amorphous HfO2 with 6.7 OH per nm², trimethylindium adsorbed on a full inhibitor layer of (dimethylamino)trimethylsilane (bound by SiMe3(NMe2) + H* → SiC3H9* + C2H7N; 2.5 per nm²), less one molecule per cell,, 1.19 nm² cell, gas at 10 Pa by transition-state theory on HSE06-D3(BJ)//r2SCAN+rVV10 (remark: not checked against measurements; one patch of a glass that a learned potential made; with estimated vibrations) → log10 of the equilibrium fractional coverage by the intact molecule at 250 °C, ignoring reactions -2.7
bare (110) face of tungsten, MoCl5 adsorbed on a full inhibitor layer of butanal (bound by butanal → C4H7O* + ½ H2; 4.0 per nm²), less one molecule per cell,, A = 1.48 nm², P = 10 Pa by transition-state theory on r2SCAN+rVV10 (remark: not checked against measurements; the inhibitors move aside, over an unknown barrier; with estimated vibrations) → log10 of the equilibrium fractional coverage by the intact molecule at 400 °C, ignoring reactions 0.0
α-cristobalite SiO2(101) with 4.9 single silanols per nm², MoCl5 adsorbed on a full inhibitor layer of (dimethylamino)trimethylsilane (bound by SiMe3(NMe2) + H* → SiC3H9* + C2H7N; 2.5 per nm²), less one molecule per cell,, 1.63 nm² cell, gas at 10 Pa by transition-state theory on optB88-vdW//r2SCAN+rVV10 (remark: not checked against measurements; with estimated vibrations) → log10 of the equilibrium fractional coverage by the intact molecule at 400 °C, ignoring reactions -6.2
bare (0001) face of ruthenium, bis(ethylcyclopentadienyl)ruthenium adsorbed on a full inhibitor layer of octylphosphonic acid (bound by OctPO3H2 → PC8H18O3* + ½ H2; 5.7 per nm²), A = 1.57 nm², P = 10 Pa by transition-state theory on optB88-vdW//r2SCAN+rVV10 (remark: not checked against measurements; with estimated vibrations) → log10 of the equilibrium fractional coverage by the intact molecule at 250 °C, ignoring reactions -8.9
TiN(111), with a full layer of O in the places of the next N, and H on one O in three, carrying the product of O-H* + Ru(dmbd)(CO)3 → O-Ru(CO)3(dmbd·H)*, H2 adsorbed, A = 0.93 nm², P = 10 Pa by transition-state theory on r2SCAN+rVV10 (remark: not checked against measurements; includes a rearrangement of the surface) → log10 of the equilibrium fractional coverage by the intact molecule at 250 °C, ignoring reactions -9.0
bare (111) face of copper, TiI4 adsorbed on a full inhibitor layer of aniline (bound by aniline → C6H6N* + ½ H2; 5.4 per nm²), less one molecule per cell,, A = 1.48 nm², P = 10 Pa by transition-state theory on optB88-vdW//r2SCAN+rVV10 (remark: not checked against measurements; with estimated vibrations) → log10 of the equilibrium fractional coverage by the intact molecule at 400 °C, ignoring reactions -9.7